Computed values

low-density a-InGaZnO4 (ρ = 5.24 g/cm³), O atom (bonded to 2 In and 1 Ga; 3.55 Å from the defect) at interstitial H (charge -1; as a hydroxyl; nearest metals Zn at 2.6 Å, In at 2.7 Å, In at 2.7 Å, Ga at 3.0 Å and Ga at 3.3 Å) by HSE06 on r2SCAN geometries (remark: such values missed their lab check; a learned potential made the glass; metals trap two of the electrons, and in HSE06 such forms are almost never as stable as charge +1; includes a lasting rearrangement of the glass) -> electric quadrupole coupling constant C_Q of the O-17 nucleus 5.18 MHz